rev-vdW-DF2 gives the reaction SiH2Cl2* → SiHCl2* + H* on Co/Si-terminated CoSi(100) precovered with 3.2 Me-amd per nm² (1.56 nm² cell, Me-amd: N,N'-dimethylacetamidinate) (remark: this method missed its lab check on clean surfaces' barriers; it may split as it lands; the layer has a lower arrangement that the search missed; only an estimate, as no saddle converged; the top lies below the separated reactants or products) an activation barrier from the adsorbed reactant of -0.05 eV.